Relaxed structures from a DFT study of interstitial H near the interface of Si3N4 on the polar faces of Al0.25Ga0.75N

They can include metastable forms and reference structures, such as a clean host or a free molecule. Learned potentials proposed many of the starting structures, and made any amorphous part.

A periodic cell (Al20Ga55H22N146Si50, net moment 1 μB), relaxed in HSE06:
293
Lattice="11.4786 0 0 -0.4415 11.4701 0 -0.3003 -0.2072 23.7841" pbc="T T T"
N 0.033 6.62 0.535
N 7.492 10.405 0.623
N 10.079 1.233 0.667
N 9.159 4.394 0.7
N 6.944 1.992 0.775
N 3.804 2.715 0.833
N 0.751 3.51 0.84
N 6.076 5.019 0.768
N 2.094 8.898 0.849
N 10.544 9.688 0.839
N 4.251 11.076 0.792
N 8.306 7.349 0.935
N 5.222 8.043 0.895
N 1.61 0.42 0.989
N 3.09 5.804 0.973
Ga 6.543 0.145 1.317
Ga 8.779 2.52 1.315
Ga 10.133 7.854 1.33
Al 9.191 10.955 1.313
Al 0.36 1.67 1.376
Ga 5.592 3.242 1.433
Ga 10.951 4.865 1.392
Ga 1.771 7.047 1.378
Ga 6.998 8.671 1.428
Al 0.813 10.191 1.436
Ga 3.33 0.9 1.458
Ga 2.547 4.097 1.463
Ga 7.824 5.574 1.45
Al 4.752 6.277 1.453
Ga 3.87 9.313 1.498
N 9.185 10.915 3.228
N 6.53 0.2 3.271
N 0.334 1.756 3.297
N 8.733 2.523 3.278
N 10.946 4.838 3.31
N 10.094 7.836 3.293
N 0.842 10.073 3.342
N 3.478 0.958 3.397
N 5.647 3.308 3.354
N 2.56 4.053 3.412
N 7.806 5.547 3.373
N 4.817 6.324 3.372
N 1.718 7.109 3.375
N 6.931 8.635 3.368
N 3.88 9.318 3.418
Ga 1.665 0.444 3.925
Ga 10.067 1.229 3.93
Ga 6.968 1.992 3.946
Al 3.028 5.83 3.922
Ga 8.308 7.357 3.945
Ga 10.525 9.639 3.93
Ga 3.875 2.753 4.005
Ga 0.785 3.518 3.977
Ga 9.183 4.297 3.965
Al 6.077 5.056 3.98
Ga -0.049 6.602 3.995
Al 5.213 8.082 3.987
Al 2.121 8.851 4.003
Ga 7.431 10.424 3.957
Ga 4.34 11.141 4.005
N 2.99 5.841 5.849
N 1.683 0.457 5.898
N 10.078 1.223 5.886
N 6.967 1.945 5.9
N 3.884 2.75 5.938
N 0.763 3.543 5.929
N 9.239 4.299 5.908
N 6.095 5.034 5.86
N -0.044 6.556 5.945
N 8.317 7.364 5.891
N 5.19 8.127 5.872
N 2.155 8.849 5.901
N 10.521 9.65 5.881
N 7.402 10.454 5.905
N 4.367 11.128 5.961
Al 6.534 0.203 6.54
Ga 8.749 2.494 6.513
Ga 5.655 3.256 6.544
Ga 2.557 4.052 6.531
Al 10.972 4.8 6.532
Ga 7.861 5.563 6.495
Ga 4.764 6.321 6.513
Al 1.712 7.091 6.494
Ga 10.097 7.871 6.529
Ga 6.965 8.642 6.503
Al 3.89 9.361 6.512
Ga 9.195 10.913 6.54
Ga 3.445 0.957 6.562
Ga 0.37 1.734 6.557
Ga 0.819 10.142 6.55
N 6.53 0.211 8.438
N 10.985 4.789 8.425
N 7.82 5.554 8.43
N 1.721 7.091 8.383
N 6.941 8.624 8.445
N 3.921 9.327 8.405
N 3.42 0.995 8.524
N 0.408 1.698 8.527
N 8.748 2.5 8.453
N 5.626 3.282 8.495
N 2.606 4.005 8.488
N 4.822 6.315 8.472
N 10.097 7.907 8.471
N 0.839 10.185 8.521
N 9.202 10.911 8.491
Ga 9.191 4.31 9.031
Ga -0.045 6.602 9.031
Ga 8.308 7.358 9.022
Al 5.219 8.088 9.032
Ga 10.08 1.232 9.11
Ga 6.974 1.994 9.098
Al 3.892 2.754 9.109
Ga 0.837 3.513 9.137
Al 6.101 5.033 9.057
Ga 3.018 5.813 9.098
Ga 2.152 8.853 9.109
Ga 7.421 10.405 9.092
Ga 4.305 11.128 9.073
Al 1.711 0.449 9.166
Ga 10.551 9.689 9.192
N 8.341 7.379 10.929
N 5.213 8.084 10.918
N 3.901 2.761 11.007
N 9.192 4.315 10.953
N 6.127 4.999 10.95
N 2.967 5.841 11.044
N -0.02 6.642 10.954
N 4.266 11.043 11.012
N 1.682 0.448 11.086
N 10.064 1.294 11.051
N 7.035 1.977 11.064
N 0.82 3.497 11.132
N 2.181 8.801 11.075
N 7.429 10.408 11.051
N 10.555 9.751 11.211
Ga 10.966 4.865 11.533
Ga 6.465 0.164 11.607
Al 0.351 1.706 11.646
Al 8.784 2.58 11.577
Ga 5.667 3.225 11.635
Ga 7.859 5.62 11.595
Ga 4.785 6.274 11.57
Ga 10.095 7.897 11.615
Ga 6.984 8.593 11.576
Al 3.928 9.26 11.611
Ga 3.469 0.962 11.712
Al 1.668 7.07 11.683
Ga 2.607 4.057 11.792
Ga 9.129 11.025 11.761
Ga 0.946 10.112 11.865
H 0.231 1.511 13.225
H 3.683 1.109 13.288
N 6.113 0.027 13.443
N 8.939 2.95 13.379
N 10.8 5.199 13.461
N 8.083 5.772 13.509
N 5.027 6.111 13.464
N 9.991 7.813 13.508
N 6.988 8.284 13.462
N 1.394 7.151 13.557
N 4.069 8.683 13.562
N 5.589 3.137 13.737
N 2.968 4.287 13.666
N 9.03 0 13.806
N 1.599 9.823 13.802
H 6.562 3.393 13.937
H -0.009 4.537 13.881
Si 9.156 4.566 13.937
Si 8.397 7.416 14.03
H 4.265 9.618 13.953
Si -0.214 6.842 14.129
Si 5.503 7.62 14.063
Si 4.571 4.657 14.221
H 0.481 2.664 14.308
Si 2.396 8.337 14.321
H 9.338 10.982 14.351
Si 5.644 1.357 14.479
Si 6.972 11.186 14.51
Si 8.859 1.726 14.559
N 0.583 3.399 15.015
Si 2.2 3.919 15.139
Si 0.927 10.597 15.096
N 7.291 1.389 15.167
N 1.564 0.8 15.358
N 10.699 10.646 15.489
N 9.216 4.311 15.602
N 10.134 1.845 15.732
N 3.401 2.756 15.713
N 8.466 7.859 15.739
N 4.691 0.489 15.787
N 5.704 7.671 15.774
N 6.607 10.187 15.82
N 4.728 4.848 15.949
N -0.381 6.799 15.882
Si 10.64 3.465 16.025
N 2.824 8.046 16.013
Si -0.069 0.805 16.087
Si 3.052 1.192 16.136
H 9.053 5.103 16.207
N 1.965 5.261 16.276
Si 7.047 8.601 16.348
N 1.285 10.01 16.734
Si 4.574 3.356 16.844
Si 9.809 7.589 16.772
Si 4.387 7.943 16.766
Si 5.29 10.876 16.809
H 6.455 2.062 16.964
Si 0.502 5.764 17.021
Si 3.467 5.406 17.065
Si -0.368 10.199 17.122
Si 2.513 9.168 17.449
N 4.242 9.591 17.386
N 11.078 4.237 17.462
N 5.724 2.377 17.605
H 6.817 6.058 17.709
N -0.137 0.32 17.794
N 2.611 1.371 17.776
N 10.288 8.939 17.802
N 9.407 6.449 17.976
N 4.074 6.713 17.966
N 6.838 0.115 18.082
N 3.549 4.021 18.066
N 7.082 8.772 18.068
H 2.058 0.637 18.189
H 8.773 2.18 18.314
N 0.599 6.763 18.457
Si 7.929 6.012 18.671
Si 2.735 2.741 18.786
N 9.627 2.236 18.859
Si 10.059 3.915 18.888
Si 7.326 10.352 18.852
Si 5.897 1.286 19.042
Si 10.386 0.743 19.182
N 8.362 4.448 19.215
N 2.108 8.856 19.182
Si 10.569 6.535 19.266
N 8.974 10.725 19.379
Si 10.098 9.329 19.505
Si 4.288 6.29 19.689
Si 6.516 8.144 19.66
N 1.389 3.075 19.809
Si 1.614 7.279 19.789
N 5.021 -0.082 19.871
N 3.902 2.258 19.94
N 10.947 4.978 19.935
N 5.441 4.891 20.056
N 2.575 5.877 20.13
N 7.493 6.836 20.138
N 9.871 7.807 20.21
N 4.897 7.907 20.171
N 2.17 0.332 20.327
N 6.449 2.464 20.28
Si 7.124 4.061 20.31
N 6.66 9.732 20.312
N -0.031 9.919 20.447
Si 1.712 10.075 20.415
Si 1.157 4.674 20.465
Si 4.929 3.349 20.632
Si 3.792 0.712 20.667
Si 4.856 9.741 20.699
N 11.027 1.032 20.806
Si 1.153 1.627 20.832
H -0.363 10.79 20.885
H 8.836 -0.16 21.055
Si 8.677 7.326 21.359
N 0.688 7.357 21.397
H 0.143 8.217 21.359
N 3.098 9.886 21.527
H 7.772 0.813 21.773
N 8.541 0.169 21.995
N 7.35 4.303 22.066
N 0.799 4.818 22.185
N 9.562 5.984 22.214
N 4.524 3.616 22.286
N 4.071 0.934 22.354
N 1.686 2.296 22.358
N 10.134 3.028 22.423
H 5.456 6.144 22.402
N 8.117 8.553 22.352
N 5.424 10.083 22.362
Si 10.094 1.217 22.511
Si -0.159 6.215 22.488
Si 7.153 9.923 22.531
Si 8.972 4.377 22.703
Si 5.759 4.756 22.789
Si 3.94 10.788 22.824
Si 3.396 2.404 22.89
Si 0.381 3.327 22.89
H 6.571 1.834 23.543
H 1.856 8.679 23.612
H 10.226 9.468 23.6
H 7.986 7.335 23.701
H 4.902 7.882 23.659

A periodic cell (Al20Ga55H22N146Si50, charge -1), relaxed in HSE06:
293
Lattice="11.4786 0 0 -0.4415 11.4701 0 -0.3003 -0.2072 23.7841" pbc="T T T"
N 10.214 1.261 0.362
N 0.102 6.649 0.553
N 7.506 10.398 0.737
N 7.039 1.982 0.766
N 3.918 2.728 0.83
N 9.272 4.423 0.761
N 6.164 5.021 0.762
N 2.16 8.906 0.845
N 10.606 9.693 0.792
N 4.293 11.08 0.783
N 1.678 0.431 0.943
N 0.877 3.564 0.881
N 5.288 8.045 0.912
N 3.168 5.817 1
N 8.37 7.358 0.964
Ga 8.867 2.523 1.23
Al 9.216 10.951 1.187
Ga 6.607 0.131 1.308
Al 0.453 1.701 1.31
Ga 10.181 7.867 1.332
Ga 3.403 0.914 1.432
Ga 5.706 3.247 1.421
Ga 11.052 4.899 1.43
Al 4.842 6.281 1.444
Ga 1.845 7.059 1.381
Ga 7.062 8.694 1.446
Al 0.873 10.203 1.409
Ga 2.675 4.103 1.494
Ga 7.888 5.592 1.466
Ga 3.942 9.317 1.495
N 0.387 1.769 3.243
N 8.816 2.511 3.214
N 9.262 10.946 3.162
N 6.567 0.215 3.282
N 11.017 4.852 3.338
N 10.153 7.851 3.3
N 0.898 10.086 3.319
N 3.527 0.967 3.381
N 5.72 3.311 3.352
N 2.636 4.056 3.433
N 7.869 5.544 3.39
N 4.882 6.327 3.378
N 1.777 7.117 3.381
N 6.986 8.63 3.404
N 3.933 9.322 3.421
Ga 1.716 0.455 3.899
Ga 10.131 1.229 3.903
Ga 7.038 1.991 3.922
Ga 9.245 4.288 3.944
Al 3.093 5.84 3.92
Ga 8.362 7.362 3.947
Ga 10.573 9.664 3.902
Ga 7.493 10.437 3.907
Ga 3.95 2.751 4
Ga 0.851 3.521 3.965
Al 6.137 5.058 3.981
Ga 0.008 6.622 4.004
Al 5.27 8.086 3.992
Al 2.174 8.861 3.993
Ga 4.39 11.148 3.999
N 1.72 0.462 5.879
N 10.123 1.225 5.865
N 7.018 1.949 5.886
N 3.931 2.748 5.936
N 0.807 3.541 5.921
N 9.281 4.29 5.896
N 6.135 5.034 5.864
N 3.03 5.846 5.852
N 8.361 7.361 5.898
N 5.225 8.128 5.88
N 2.189 8.854 5.896
N 10.557 9.656 5.864
N 7.449 10.459 5.883
N -0.005 6.56 5.952
N 4.403 11.13 5.959
Al 6.578 0.203 6.52
Ga 0.408 1.734 6.546
Ga 8.792 2.491 6.506
Ga 5.702 3.252 6.537
Ga 2.6 4.052 6.521
Al 11.01 4.798 6.521
Ga 7.905 5.559 6.489
Ga 4.805 6.321 6.511
Al 1.748 7.095 6.492
Ga 10.134 7.878 6.524
Ga 7.006 8.648 6.487
Al 3.925 9.364 6.506
Ga 0.851 10.146 6.536
Ga 9.23 10.916 6.526
Ga 3.482 0.957 6.552
N 6.556 0.207 8.426
N 8.773 2.492 8.448
N 11.004 4.783 8.418
N 7.844 5.546 8.428
N 1.738 7.089 8.383
N 6.963 8.622 8.438
N 3.939 9.324 8.401
N 3.441 0.991 8.515
N 0.428 1.694 8.518
N 5.652 3.274 8.492
N 2.628 4.001 8.483
N 4.844 6.309 8.473
N 10.116 7.906 8.47
N 0.856 10.183 8.511
N 9.224 10.907 8.483
Ga 9.212 4.301 9.032
Ga -0.031 6.598 9.029
Ga 8.326 7.352 9.019
Al 5.239 8.085 9.023
Ga 10.101 1.224 9.109
Ga 6.998 1.987 9.097
Al 3.913 2.749 9.101
Ga 0.855 3.509 9.13
Al 6.123 5.026 9.053
Ga 3.035 5.811 9.093
Ga 2.167 8.851 9.105
Ga 7.442 10.399 9.089
Ga 4.328 11.125 9.062
Al 1.73 0.445 9.155
Ga 10.569 9.685 9.192
N 6.13 4.988 10.947
N 8.34 7.364 10.929
N 5.215 8.076 10.91
N 3.907 2.754 10.999
N 9.195 4.296 10.957
N 2.961 5.837 11.039
N -0.03 6.629 10.954
N 4.273 11.035 11.001
N 1.688 0.439 11.068
N 10.072 1.28 11.052
N 7.044 1.966 11.066
N 0.819 3.486 11.126
N 2.176 8.793 11.071
N 7.433 10.397 11.053
N 10.553 9.739 11.212
Ga 10.964 4.853 11.543
Ga 6.469 0.153 11.612
Al 0.361 1.692 11.642
Al 8.792 2.562 11.59
Ga 5.671 3.214 11.638
Ga 7.862 5.603 11.599
Ga 4.783 6.264 11.56
Ga 10.086 7.887 11.63
Ga 6.983 8.579 11.578
Al 3.925 9.252 11.599
Ga 3.473 0.952 11.701
Al 1.653 7.061 11.685
Ga 2.605 4.048 11.782
Ga 9.13 11.014 11.773
Ga 0.94 10.109 11.862
H 0.258 1.471 13.218
H 3.662 1.089 13.277
N 6.101 0.017 13.445
N 8.951 2.917 13.396
N 10.776 5.182 13.467
N 8.058 5.732 13.517
N 5 6.099 13.454
N 9.942 7.794 13.522
N 6.959 8.256 13.461
N 4.033 8.682 13.54
N 1.337 7.154 13.554
N 5.567 3.125 13.737
N 2.936 4.281 13.653
N 9.014 -0.016 13.823
N 1.54 9.833 13.788
H -0.035 4.52 13.894
H 4.23 9.611 13.943
H 6.534 3.388 13.954
Si 9.143 4.537 13.957
Si 8.353 7.378 14.05
Si 5.463 7.611 14.057
Si 4.535 4.649 14.213
Si -0.265 6.825 14.152
H 0.451 2.611 14.322
Si 2.346 8.347 14.299
H 9.317 10.961 14.379
Si 5.62 1.34 14.489
Si 6.953 11.17 14.522
Si 8.85 1.705 14.592
N 0.547 3.373 15
Si 2.159 3.906 15.125
Si 0.846 10.565 15.102
N 7.271 1.373 15.179
N 1.504 0.756 15.418
N 10.617 10.618 15.511
N 9.204 4.266 15.62
N 3.351 2.725 15.678
N 4.654 0.462 15.776
N 10.113 1.81 15.798
N 5.648 7.66 15.765
N 8.387 7.776 15.768
N 6.581 10.163 15.826
N 4.676 4.834 15.935
N 10.996 6.739 15.9
N 2.772 8.056 15.963
Si 3.01 1.172 16.149
Si 10.637 3.435 16.051
Si -0.113 0.745 16.181
N 1.915 5.271 16.236
H 8.983 5.016 16.26
Si 6.992 8.569 16.368
Si 4.314 7.939 16.73
N 1.183 9.909 16.701
Si 4.511 3.341 16.82
Si 9.679 7.446 16.847
Si 5.255 10.852 16.814
H 6.408 2.054 16.95
Si 3.41 5.401 17.047
Si 0.463 5.759 17.022
Si -0.458 10.084 17.12
Si 2.457 9.155 17.43
N 4.179 9.584 17.356
N -0.372 4.204 17.481
N 5.642 2.333 17.564
N 2.569 1.355 17.794
N 10.155 8.857 17.812
N -0.154 0.186 17.869
H 6.803 5.543 17.855
N 3.95 6.745 17.919
N 3.458 3.996 18.011
N 6.786 0.075 18.108
N 9.273 6.278 18.059
N 7.016 8.746 18.088
H 1.971 0.639 18.178
H 9.092 2.093 18.204
N 0.485 6.817 18.421
Si 2.73 2.725 18.814
N 9.848 2.155 18.881
Si 7.846 5.643 18.887
Si 7.288 10.321 18.896
Si 5.794 1.262 19.02
Si 10.201 3.853 18.967
N 2.034 8.905 19.162
Si 10.426 0.628 19.31
Si 10.493 6.494 19.274
N 8.932 10.686 19.445
N 8.537 4.192 19.511
Si 10.019 9.286 19.517
Si 6.468 8.04 19.649
Si 4.14 6.33 19.659
Si 1.489 7.35 19.759
N 4.947 -0.154 19.852
N 3.974 2.276 19.906
N 1.414 3.093 19.879
N -0.445 4.993 19.966
N 5.144 5.066 20.017
N 2.444 5.966 20.061
N 4.808 7.933 20.107
N 6.384 2.446 20.174
N 7.431 6.728 20.162
N 9.806 7.773 20.225
N 6.64 9.633 20.35
N 2.159 0.377 20.371
N -0.089 9.942 20.418
Si 1.663 10.113 20.42
Si 5.025 3.509 20.501
Si 1.218 4.743 20.481
Si 3.806 0.747 20.663
Si 7.791 3.148 20.732
Si 4.718 9.657 20.678
Si 1.207 1.675 20.939
N 11.075 1.036 21.022
H -0.451 10.704 20.998
H 7.923 0.933 21.358
Si 8.619 7.227 21.359
N 0.65 7.462 21.401
H 0.071 8.296 21.369
N 8.476 1.753 21.539
N 3.002 9.857 21.546
N 4.692 3.59 22.248
N 7.503 4.176 22.162
N 0.969 4.968 22.215
Si 7.053 9.736 22.175
H 7.894 10.943 22.175
N 4.109 0.914 22.346
Si 9.966 1.616 22.307
N 9.628 6.027 22.251
N 5.33 9.939 22.334
N 1.797 2.378 22.418
H 5.687 6.133 22.393
N 7.959 8.339 22.386
N 10.387 3.272 22.475
Si -0.098 6.292 22.498
Si 9.095 4.47 22.792
Si 5.907 4.727 22.754
Si 3.923 10.754 22.811
Si 3.552 2.436 22.877
Si 0.588 3.504 22.945
H 6.696 1.805 23.529
H 1.929 8.684 23.607
H 10.318 9.44 23.555
H 8.003 7.399 23.714
H 4.991 7.908 23.676

A periodic cell (Al20Ga55H21N146Si50), relaxed in r2SCAN:
292
Lattice="11.4786 0 0 -0.4415 11.4701 0 -0.3003 -0.2072 23.7841" pbc="T T T"
N 10.22 1.252 0.374
N 0.104 6.646 0.561
N 7.506 10.375 0.624
N 7.046 1.972 0.743
N 3.925 2.737 0.819
N 9.273 4.41 0.755
N 6.171 5.02 0.775
N 2.164 8.9 0.831
N 10.611 9.686 0.77
N 4.29 11.088 0.79
N 1.684 0.432 0.913
N 0.892 3.561 0.889
N 5.288 8.042 0.897
N 3.174 5.815 0.964
N 8.375 7.348 0.968
Ga 8.873 2.507 1.226
Al 9.23 10.955 1.153
Ga 6.607 0.129 1.284
Al 0.455 1.696 1.305
Ga 10.188 7.865 1.335
Ga 3.399 0.922 1.433
Ga 5.716 3.228 1.42
Ga 11.053 4.887 1.435
Al 4.841 6.28 1.443
Ga 1.852 7.055 1.38
Ga 7.061 8.679 1.438
Al 0.879 10.203 1.39
Ga 2.684 4.108 1.5
Ga 7.906 5.58 1.477
Ga 3.941 9.317 1.49
N 9.249 10.938 3.126
N 0.391 1.761 3.236
N 8.817 2.508 3.21
N 6.579 0.203 3.253
N 5.725 3.305 3.346
N 11.02 4.846 3.339
N 10.157 7.849 3.296
N 0.899 10.085 3.302
N 3.527 0.967 3.377
N 2.642 4.058 3.434
N 7.872 5.541 3.394
N 4.881 6.323 3.371
N 1.784 7.112 3.375
N 6.988 8.631 3.385
N 3.934 9.318 3.413
Ga 1.717 0.451 3.903
Ga 10.132 1.222 3.892
Ga 7.044 1.983 3.915
Ga 9.247 4.281 3.948
Al 3.095 5.838 3.935
Ga 8.367 7.361 3.945
Ga 10.574 9.665 3.89
Ga 7.497 10.433 3.911
Ga 3.953 2.748 4.002
Ga 0.855 3.513 3.965
Al 6.138 5.054 3.979
Ga 0.012 6.618 4.002
Al 5.27 8.084 3.987
Al 2.172 8.862 3.987
Ga 4.394 11.146 3.986
N 1.722 0.459 5.877
N 10.124 1.22 5.855
N 7.019 1.942 5.878
N 3.933 2.746 5.935
N 0.809 3.538 5.92
N 9.284 4.287 5.896
N 6.136 5.031 5.861
N 3.031 5.845 5.857
N -0.002 6.558 5.949
N 8.361 7.36 5.892
N 5.227 8.126 5.873
N 2.19 8.852 5.89
N 10.558 9.657 5.853
N 7.45 10.456 5.877
N 4.407 11.127 5.948
Al 6.578 0.201 6.518
Ga 3.485 0.954 6.549
Ga 0.409 1.732 6.545
Ga 8.793 2.486 6.501
Ga 5.706 3.249 6.537
Ga 2.602 4.049 6.525
Al 11.012 4.796 6.52
Ga 7.906 5.556 6.487
Ga 4.807 6.319 6.515
Al 1.748 7.095 6.495
Ga 10.136 7.877 6.518
Ga 7.008 8.644 6.487
Al 3.925 9.364 6.502
Ga 0.852 10.143 6.535
Ga 9.233 10.914 6.522
N 6.556 0.205 8.422
N 8.774 2.489 8.445
N 11.007 4.782 8.418
N 7.845 5.545 8.426
N 1.739 7.088 8.385
N 6.963 8.62 8.436
N 3.939 9.324 8.398
N 3.441 0.991 8.514
N 0.43 1.693 8.518
N 5.653 3.272 8.493
N 2.629 3.999 8.487
N 4.845 6.308 8.476
N 10.118 7.905 8.464
N 0.857 10.183 8.511
N 9.226 10.907 8.479
Ga 9.213 4.3 9.029
Al 6.125 5.024 9.05
Ga -0.031 6.597 9.03
Ga 8.329 7.351 9.015
Al 5.239 8.085 9.022
Ga 10.103 1.224 9.108
Ga 7 1.983 9.094
Al 3.915 2.746 9.101
Ga 0.855 3.509 9.132
Ga 3.034 5.809 9.094
Ga 2.167 8.851 9.106
Ga 7.444 10.398 9.083
Ga 4.327 11.125 9.061
Al 1.731 0.445 9.155
Ga 10.57 9.683 9.186
N 6.131 4.989 10.947
N 8.342 7.365 10.927
N 5.214 8.079 10.91
N 3.907 2.754 11.004
N 9.194 4.294 10.955
N 2.962 5.834 11.045
N -0.029 6.631 10.955
N 7.435 10.397 11.047
N 4.271 11.038 11.003
N 1.69 0.444 11.076
N 10.075 1.28 11.056
N 7.045 1.964 11.068
N 0.819 3.486 11.135
N 2.177 8.793 11.076
N 10.556 9.738 11.209
Ga 10.961 4.855 11.538
Ga 6.47 0.15 11.604
Al 8.793 2.561 11.59
Ga 5.675 3.215 11.63
Ga 7.863 5.604 11.594
Ga 4.785 6.266 11.554
Ga 10.088 7.889 11.627
Ga 6.985 8.581 11.571
Al 3.927 9.256 11.599
Ga 3.475 0.953 11.709
Al 0.36 1.693 11.653
Al 1.653 7.06 11.684
Ga 2.604 4.046 11.783
Ga 9.133 11.011 11.766
Ga 0.94 10.111 11.857
H 0.253 1.487 13.233
H 3.681 1.097 13.284
N 6.101 -0.005 13.44
N 8.946 2.916 13.4
N 10.767 5.186 13.467
N 8.05 5.737 13.517
N 4.993 6.109 13.454
N 9.948 7.803 13.524
N 6.961 8.269 13.46
N 4.033 8.69 13.543
N 1.345 7.143 13.561
N 5.571 3.127 13.744
N 2.944 4.264 13.67
N 9.02 -0.026 13.816
N 1.539 9.835 13.791
H -0.038 4.523 13.884
H 4.23 9.624 13.941
H 6.543 3.387 13.955
Si 9.132 4.538 13.959
Si 8.354 7.385 14.043
Si 5.465 7.622 14.053
Si 4.55 4.653 14.207
Si -0.264 6.826 14.152
H 0.44 2.631 14.313
Si 2.345 8.349 14.294
H 9.325 10.949 14.371
Si 5.631 1.327 14.472
Si 6.961 11.148 14.512
Si 8.849 1.694 14.585
N 0.538 3.383 15.008
Si 2.147 3.909 15.133
Si 0.842 10.57 15.102
N 7.271 1.36 15.175
N 1.504 0.763 15.422
N 10.613 10.62 15.516
N 9.191 4.276 15.627
N 3.329 2.752 15.742
N 4.653 0.473 15.78
N 10.102 1.812 15.803
N 5.647 7.66 15.766
N 8.39 7.776 15.766
N 6.581 10.153 15.825
N 4.703 4.84 15.938
N 11.004 6.739 15.908
N 2.77 8.056 15.966
Si 10.621 3.438 16.057
Si -0.123 0.75 16.189
Si 3.004 1.172 16.159
H 8.974 5.036 16.259
N 1.928 5.257 16.279
Si 6.997 8.56 16.376
Si 4.314 7.96 16.72
N 1.182 9.915 16.707
Si 4.552 3.347 16.821
Si 9.677 7.449 16.846
Si 5.263 10.853 16.806
H 6.444 2.059 16.951
Si 3.44 5.422 17.038
Si 0.459 5.758 17.038
Si -0.463 10.088 17.126
Si 2.449 9.163 17.442
N 4.177 9.596 17.363
N -0.38 4.2 17.491
N 5.663 2.319 17.561
N 2.573 1.367 17.81
N 10.156 8.855 17.821
N -0.158 0.192 17.878
H 6.786 5.514 17.864
N 3.955 6.766 17.913
N 6.815 0.062 18.098
N 3.528 4.02 18.052
N 9.253 6.286 18.064
N 7.021 8.727 18.095
H 1.967 0.657 18.198
H 9.084 2.078 18.169
N 0.466 6.815 18.439
Si 2.715 2.737 18.83
N 9.81 2.142 18.883
Si 7.84 5.624 18.887
Si 7.292 10.309 18.922
Si 5.846 1.222 19.012
Si 10.183 3.837 18.974
N 2.024 8.907 19.171
Si 10.405 0.627 19.319
Si 10.469 6.489 19.282
N 8.931 10.676 19.449
N 8.523 4.18 19.52
Si 10.009 9.289 19.526
Si 4.091 6.386 19.64
Si 6.46 8.05 19.662
N 4.952 -0.122 19.846
Si 1.462 7.365 19.775
N 1.377 3.104 19.859
N 5.098 5.053 19.9
N 3.918 2.314 19.957
N 11.009 4.992 19.973
N 6.377 2.479 20.114
N 2.427 5.978 20.063
N 4.797 7.927 20.131
N 7.407 6.708 20.179
N 9.768 7.77 20.229
N 2.149 0.382 20.371
N 6.619 9.634 20.358
N -0.098 9.931 20.439
Si 1.657 10.121 20.434
Si 5.014 3.494 20.504
Si 1.194 4.744 20.488
Si 3.797 0.761 20.664
Si 4.764 9.68 20.699
Si 7.815 3.073 20.756
Si 1.185 1.678 20.937
N 11.054 1.041 21.013
H -0.467 10.695 21.018
Si 8.604 7.219 21.386
N 0.627 7.471 21.413
H 0.068 8.321 21.403
N 3.004 9.873 21.549
N 8.414 1.772 21.643
N 7.497 4.183 22.146
H 7.913 10.999 22.106
N 4.707 3.616 22.231
N 0.968 4.98 22.217
N 4.114 0.929 22.343
Si 9.919 1.621 22.296
N 9.619 6.023 22.261
N 1.805 2.393 22.4
H 5.687 6.107 22.366
N 7.946 8.349 22.397
Si 7.07 9.804 22.361
N 5.328 9.964 22.358
N 10.418 3.274 22.486
Si -0.105 6.298 22.521
Si 9.106 4.446 22.785
Si 5.93 4.717 22.795
Si 3.913 10.768 22.823
Si 3.549 2.446 22.87
Si 0.602 3.509 22.957
H 6.75 1.779 23.499
H 10.33 9.421 23.532
H 1.94 8.669 23.592
H 8.011 7.378 23.719
H 4.983 7.907 23.66
